Simulation summary

Within r2SCAN+rVV10, SiMe2(NMe2)2 adsorbed on bare MgO(100) (intact molecule, surface coverage 0.71 nm^-2) is found to have a shortest N-Mg bond length between adsorbate and surface of 2.45 Å, a largest Si-N bond length change upon adsorption of 0.052 Å, a largest C-N bond length change upon adsorption of 0.030 Å and a largest Si-C bond length change upon adsorption of -0.011 Å.